DFT results

When an O atom (of a hydroxyl; neighbours Zn at 1.91 Å (which has 3 O), In at 2.11 Å (6 O), Zn at 2.40 Å (5 O); H at 0.998 Å; 1.0 Å from the defect) at interstitial H (charge -1; as a hydroxyl; nearest metals Zn at 2.2 Å, Zn at 2.4 Å, In at 2.8 Å, Ga at 2.9 Å and Zn at 3.1 Å) in amorphous InGaZnO$_4$ is calculated with LAK on r2SCAN geometries (remark: such values missed their lab check; a learned potential made the glass; metals trap two of the electrons, and in HSE06 such forms are almost never as stable as charge +1; includes a lasting rearrangement of the glass; the sign means little, as η is near 1), the ¹⁷O quadrupole coupling constant (C_Q) is -5.09 MHz and the electric field gradient asymmetry parameter is 0.82.